First-principles data

OH-terminated α-cristobalite SiO2(101) with 4.9 OH nm⁻² as single silanols, reaction O-Zr(NMe2)(OH)2* + H2O → O-Zr(OH)3* + HNMe2 (co-reactant's ligand exchange; following O-H* + Zr(NMe2)4 → O-Zr(NMe2)3* + HNMe2 and then O-Zr(NMe2)3* + H2O → O-Zr(NMe2)2(OH)* + HNMe2 and then O-Zr(NMe2)2(OH)* + H2O → O-Zr(NMe2)(OH)2* + HNMe2; the grafted Zr is bonded to one O and one OH of the surface), 1.63 nm² surface cell; r2SCAN+rVV10 (remark: this method missed its lab check on barriers); barrier height ΔE‡ referenced to the adsorbed reactant state 0.36 eV; transition-state energy relative to the separated reactants -0.52 eV; ΔE‡_rev (adsorbed products → TS) 1.08 eV; overall barrier height including desorption, max(E_j − E_i) over all states i and later states j 1.06 eV
the reaction HCl* → Cl* + H* on Si-terminated tetragonal WSi2(112) precovered with 12.1 F per nm², 1.24 nm² cell; harmonic transition-state theory on RPBE//rev-vdW-DF2 (remark: the surface itself rearranges; the layer rearranges into a higher form than its reference, and a lower one may exist; the layer has a lower arrangement that the search missed; the search may have missed a lower arrangement of the layer; may include a further rebuilding of the surface; the saddle is mainly another motion than the bond's breaking); log10 of the reverse rate constant in s⁻¹ at 300 °C, per site at unit coverages -2.0